formula	space group	system	functional	remark	net spin moment of the cell [μB]	largest spin moment on one atom [μB]
RbCrC₂O₆	#148	Cᵢ×, calculated in a cell of 40 atoms	TASK	-	12	3.091
TiSn₄S₅Se₅	-	Bi(S) (site 1 of 5) in a sheet, 1/10 substitution	DFT-LDA	doubtful	0.074	0.027
RbNaMg₂Bi₂	#99	Vac(Mg)×, calculated in a cell of 24 atoms	mBEEF	doubtful	0.403	0.042
VB2F8	C2/m	O substituting for F (site 3 of 3), 6.25% O	DFT-LDA	-	5	3.009
TiSn₃S₈	#164	Br(S) (site 3 of 4), 1/24 substitution	r2SCAN+D3(BJ)	doubtful: the moment doesn't fit the electron count, so bands are partly filled on this k-mesh	0.625	0.088
stannite-type Cu₂ZnSnS₄	-	Rh(Zn), 1/4 substitution	r2SCAN+D3(BJ)	doubtful: the run may have ended in a false, metastable or unconverged electronic or spin state	0.185	0.111
Mg₂Zn₂STe₃	#6	Vac(Mg)× (next to 4 Te), calculated in a cell of 32 atoms	DFT-LDA	doubtful: the moment doesn't fit the electron count, so bands are partly filled on this k-mesh	1.033	0.221
2H delafossite CuAlO₂	-	Ta(Cu), with 12.5% tantalum	DFT-LDA	doubtful: the moment doesn't fit the electron count, so bands are partly filled on this k-mesh	1.078	0.441